Simulation summary

1. elementary step *AlCl + *H → *Al + *HCl over Rh(100): harmonic transition-state theory on r2SCAN+rVV10//rev-vdW-DF2 (remark: the same calculation in rev-vdW-DF2 missed its lab check on barriers; freeing the products takes more than this barrier; only an estimate, as no saddle converged; a reactant or product has no intact minimum) log₁₀(k1/s⁻¹), forward step, per site with θ = 1 for each adsorbed reactant, T = 200 °C -8.9, log₁₀(k1/s⁻¹), forward step, per site with θ = 1 for each adsorbed reactant, T = 300 °C -5.1, log₁₀(k1/s⁻¹), forward step, per site with θ = 1 for each adsorbed reactant, T = 400 °C -2.4